K₄HF₃ in Pm-3m; r2SCAN; minimum potassium–fluorine bond distance d_min 2.69 angstrom; minimum potassium–hydrogen bond distance d_min 2.69 angstrom
Sc₂Ge₅ in Pmmn; r2SCAN; nearest-neighbour spacing d(Ge–Ge) 2.49 angstrom; minimum scandium–germanium bond distance d_min 2.80 angstrom